crystal  space group  system  method  remark  result
In2O3 (amorphous)  -  In atom (bonded to 6 O at 2.14 to 2.29 Å), sample 7, generated by quenching, no defect introduced  r²SCAN  such values missed their lab check, which had only other elements; a learned potential made the glass  ¹¹⁵In NQCC (C_Q) 192 MHz; EFG asymmetry parameter η 0.46
first-order saddle point on the gas-phase ligand-exchange pathway from TaH3Cl2 + SiH4 to TaH4Cl + SiH3Cl  -  on the singlet surface  ωB97X-D3(BJ)  -  magnitude of the imaginary vibrational frequency 269 cm-1; internuclear distance R(Ta–Si) of the additional bond between the two reactant fragments 2.66 Å; Ta-Si MBO (additional reactant–reactant bond) 0.40; internuclear distance R(Ta–H) of the additional bond between the two reactant fragments 2.11 Å; Ta-H MBO (additional reactant–reactant bond) 0.20; Hirshfeld group charge Q of the atoms originating from the first reactant -0.15 e
4H-SiC  -  nearest-neighbor V_C–Si_C pair, at the h site of C and the k site of C, spin moment 0 μB in charge state 0 and 1 μB in charge state -1  DD-r²SCAN + one-dimensional multiphonon theory with HSE06 coupling  from an extrapolated curve; such values missed their lab check badly, and real capture can be far faster  σ_n (direct multiphonon, 300 K, q = 0) 4.2e-16 cm²
the reaction Ru(cymene)(chd)* → Ru(cymene)* + chd* on Ru(0001) precovered with 5.7 NH per nm²  -  1.59 nm² cell, chd: 1,3-cyclohexadiene, cymene: p-cymene  harmonic transition-state theory on r²SCAN+rVV10//rev-vdW-DF2  the same calculation in rev-vdW-DF2 missed its lab check on clean surfaces' barriers; the barrier may be too high, as the path starts above the reactants' lowest state; may be too fast, as any rise to the separated fragments isn't counted  log10 of the forward rate constant in s⁻¹ at 200 °C -12.1; log10 of the forward rate constant in s⁻¹ at 300 °C -7.8; log10 of the forward rate constant in s⁻¹ at 400 °C -4.8; log10 of the reactive sticking coefficient at 300 °C, neglecting site blocking by the layer -14.0
cubic C  Fd-3m  nearest-neighbor Mg_C–Ge_C pair, ground-state configuration in each charge state  DD-r²SCAN  -  lowest eigenvalue of the elastic dipole tensor in charge state +1, with the Fermi level at the VBM (positive for lattice expansion) 19.3 eV; elastic dipole tensor, middle principal component, q = +1, E_F at VBM, positive if the defect expands the lattice 66.6 eV; P_1 in the +1 charge state for E_F = E_v (elastic dipole principal values ordered P_1 ≥ P_2 ≥ P_3, positive for dilatation of the crystal) 70.0 eV
diamond-cubic Ge  -  point defect Au_Ge, at the measured lattice, charge 0, spin 1/2, about Cs symmetry, nucleus: Ge with 4 Ge at 2.45 to 2.49 Å, 4.55 Å from the atom with the most spin, mean of 2 alike  HSE06  sensitive to the k-mesh  net spin within the atom's Voronoi cell 0.015 electrons; s-orbital spin population in the atom's PAW sphere 0.002 electrons; atomic p spin population ρ_p (PAW sphere) 0.009 electrons
the reaction 5 Mo(C6H6)2(g) + 3 SiH3N(CH3)2(g) → Mo5Si3(s) + 10 C6H6(g) + 3 CH3NCH2(g) + 6 H2(g)  -  -  CCSD(T) with measured sublimation enthalpies and rev-vdW-DF2's formation energy of the solid  -  reaction enthalpy ΔH at T = 298 K -8.01 eV
a shorted capacitor of polar (Pca21) ZrO2 (001) between W(110) electrodes  -  8 cation planes thick, bcc W strained to fit the film, abrupt single-domain model, polarization counted from cubic fluorite, with 1/2 F added for each outermost cation at its top interface, at the bottom electrode  PBEsol with a finer k-mesh on r²SCAN+rVV10 geometries  the same calculation in r2SCAN+rVV10 missed its lab check; includes any change in the interface's bonding  change in electron Schottky barrier height on polarization reversal (P away from minus toward the electrode) -0.31 eV